Computed values

Calculations on Ge1 Ti1 Zr1 in P4/nmm (on the lattice of TiVGe) with DFT-LDA (remark: doubtful: the average over energy may be far from the value at the Fermi level itself, and can even change the other way) yield an average DOS within approximately ±0.2 eV of the Fermi level of 0.568 states/eV per atom.